compound  case  functional  remark  result
I-Si(100) surface (2×1, 1 I on each dimer atom)  etch step (*Si)2(*SiI)SiI + H2O(g) + H2O(g) → (*Si)2(*SiI)Si(OH) + HI(g) + H2O(g) (H2O replacing I, with a second H2O as the proton's relay), 1.18 nm² cell  r2SCAN+rVV10  includes the strain of a crowded layer  bond length d_Si–O in the product for the bond formed in the reaction 1.64 Å
amorphous SiO₂ with a surface OH density of 4.1 nm⁻²  reaction (O)2Si(SiCl3)Cl* + H2O → (O)2Si(SiCl3)(OH)* + HCl (co-reactant's ligand exchange; following O-H* + Si2Cl6 → O-Si(SiCl3)Cl2* + HCl and then O-H* + O-Si(SiCl3)Cl2* → (O)2Si(SiCl3)Cl* + HCl; the grafted Si is bonded to two O of the surface; SiCl3 = trichlorosilyl), 1.45 nm² cell  r2SCAN+rVV10  one patch of a glass that a learned potential made  d_Si–O (newly formed bond, final state) 1.61 Å
monoclinic HfO₂(1̄11) bearing 2.3 terminal OH and 2.3 bridging OH per nm² (hydroxylated)  reaction O-H* + SiH2(NHtBu)2 → O-SiH2(NHtBu)* + tBuNH2 (first ligand exchange), 1.31 nm² cell  r2SCAN+rVV10  -  d_Si–O (newly formed bond, final state) 1.64 Å